First-principles data

Formula, Case, Theory, Remark, Result
β-Ga2O3, "substitutional Ir impurity at the Ga site, charge +2, spin 1, on the Ga site with 6 O at a mean 2.00 Å, about Cs symmetry, nucleus: Ga with 4 O at 1.81 to 1.94 Å, 3.39 Å from the atom with the most spin", DFT-HSE06, the isotropic part lacks core polarization, isotropic ⁶⁹Ga hyperfine coupling a 5.74 MHz; axial ⁶⁹Ga hyperfine coupling b (A∥ = a + 2b) 1.93 MHz
α-Al2O3, "complex formed by an O interstitial and a substitutional Y impurity at the Al site, ground-state structure at each charge state q", DFT-HSE06, not checked against measurements, transition level above valence band (+2/+1) 0.23 eV; pressure coefficient of the transition level's height above the valence band (+2/+1) -16 meV/GPa; pressure coefficient of the transition level's depth below the conduction band (+2/+1) 67 meV/GPa
amorphous SiO2 surface carrying 4.1 × 10¹⁴ OH/cm², "band of the Si-O stretch of OH bonded to Si (mixed with the motion of the slab's own bonds; one mode per cell) at the reacting site after the step O-H* + (O)2Hf(C5H5)(NMe2)* → (O)3Hf(C5H5)* + HNMe2 (earlier: HfCp(NMe2)3 binds at O-H and loses NMe2 as HNMe2, then the grafted group loses NMe2 as HNMe2 to another O-H), 1.5 nm² surface cell", DFT-PBEsol, "not checked against measurements; one small patch, and a learned potential made the glass; the product may have lower forms", "infrared intensity (per cell, field normal to the surface) 0.2 km/mol"
N vacancy in the vicinity of the a-Si3N4/a-Al2O3 interface, "a-Si3N4 side, 5.2 Å from interface 2, site with 3 Si nearest neighbors", TASK, one site in one model; not converged with the cell's size; the same calculation in HSE06 missed its lab check, transition level above valence band of amorphous Si3N4 (-1/-3) 2.35 eV
c-In2O3, "substitutional Ru impurity at the In site, In(S6) site, +2 charge state, 3 unpaired electrons, without free-carrier scattering", PBEsol (partly with r2SCAN force constants) + T-matrix and Boltzmann transport, the same calculation in r2SCAN missed its lab check on dopants that give free carriers; the defect's scattering is probably a little low; leaves out scattering by the defect's spin or reorientation; the change in the bonds probably reaches beyond the atoms calculated, threshold defect concentration (lowering the lattice thermal conductivity at 300 K by 10%) 1.3e+20 cm⁻³
"Al,Ta-codoped polar orthorhombic HfO2 (Pca2₁) with 6.25% Al and 6.25% Ta on the cation sites", "(001) layer, -2% biaxial strain, one quasi-random Hf28Al2Ta2O64 structure, lowest polarization-inversion path found with no constraint on the path, 32 formula units", HSE06 on r2SCAN+rVV10 geometries, not checked against measurements; the path passes a structure below both polar states, switching barrier 38.9 meV per formula unit
amorphous gallium-zinc oxide (5:1 Ga:Zn), "Ga atom (bonded to 4 O; 1.99 Å from the defect) at an O vacancy (charge 0; the missing O was bonded to 3 Ga; nearest metals Ga at 1.5 Å, Ga at 1.5 Å, Ga at 2.0 Å, Ga at 3.2 Å and Zn at 3.3 Å)", LAK on r2SCAN geometries, such values missed their lab check; a learned potential made the glass, quadrupole coupling C_Q of ⁷¹Ga 26.1 MHz
N on O's site with added F near the interface of amorphous SiO2 on amorphous InGaZnO4, 3.0 Å into the amorphous InGaZnO4 from interface 1, DFT-r2SCAN, one site in one model; shallow levels aren't counted; includes a wider rearrangement of the stack; its depth differs with its charge, stable charge across the gap of amorphous InGaZnO4 4 e